Simulation summary

With PBEsol, we obtain for Co6TaZrSc4 (I4/mmm, no. 139) a magnetic moment of 0.20 μB/atom.
Calculations on Co5FePt6 (Immm, no. 71) with TASK yield a magnetic moment of 1.39 μB/atom.
With r2SCAN, we obtain for RuCo7 (I4/mmm, no. 139) a magnetic moment of 1.86 μB/atom.
Calculations on Nb2MnFeIr2Al2 (P-4m2) (-0.75% biaxial strain in the (001) plane) with PBEsol yield a magnetic moment of 0.11 μB/atom.
Calculations on PtVS4 (Cm, no. 8) (up-up-down magnetic order) with TASK yield a magnetic moment of 0.06 μB/atom.
With r2SCAN, we obtain for TiFe2Al (P4/mmm) a magnetic moment of 0.17 μB/atom. In experiments on TiFe2Al (phase not stated), the saturation moment per atom is 0.0275 μB (4.2 K).
Calculations on K2CrSe2 (Ibam) with PBEsol (remark: not the ground state) yield a magnetic moment of 0.80 μB/atom.
Calculations on HfFeCo4 (F-43m) with SCAN+rVV10 yield a magnetic moment of 1.42 μB/atom.
With WC, we obtain for L12 TiCo3 (Pm-3m) (+1.5% biaxial strain in the (110) plane) a magnetic moment of 0.67 μB/atom.
With TASK, we obtain for FeCaTeO6 (P312, no. 149) (parallel spin configuration) a magnetic moment of 0.44 μB/atom.
Calculations on FeTlCl6 (R-3, no. 148) with B3PW91 yield a magnetic moment of 0.62 μB/atom.
With PBEsol, we obtain for MnSc3Mg2S8 (R-3m, no. 166) (1 GPa) a magnetic moment of 0.29 μB/atom.
Calculations on SnGaMn (I4/mmm, no. 139) (spins antiparallel between neighbouring (100) planes) with PBEsol yield a magnetic moment of 0.00 μB/atom.
With r2SCAN, we obtain for Li4BiMn3O8 (R-3m) a magnetic moment of 0.83 μB/atom.
With r2SCAN+SOC, we obtain for IrCs2Cl2Br4 (I4/mmm, no. 139) (remark: doubtful) a magnetic moment of 0.00 μB/atom.
With WC, we obtain for L12 Co3Pt a magnetic moment of 1.38 μB/atom.
Calculations on Pt2MoSe4Te2 (Cm, no. 8) with BEEF-vdW yield a magnetic moment of 0.08 μB/atom.
Calculations on CuNpPO (P4/nmm, no. 129) with PBEsol yield a magnetic moment of 0.76 μB/atom.
Calculations on RhNi6Cu5 (Immm) with r2SCAN yield a magnetic moment of 0.30 μB/atom.
With vdW-DF-cx, we obtain for MnLi2Br5 (Cm, no. 8) a magnetic moment of 0.00 μB/atom.
With OFR2, we obtain for ZrV2S4 (Cm) (on the lattice of ZrV2Se4) a magnetic moment of 0.00 μB/atom.
With vdW-DF-C09, we obtain for Zr2Cr2CN3 (Imm2) (spins ferromagnetic) a magnetic moment of 0.11 μB/atom.
Calculations on rutile VO2 (P42/mnm) (+1.12% shear strain between [110] and [001]) with PBEsol+SOC yield a magnetic moment of 0.33 μB/atom.
Calculations on CmPt2 (Fd-3m, no. 227) (6 GPa) with r2SCAN yield a magnetic moment of 2.34 μB/atom.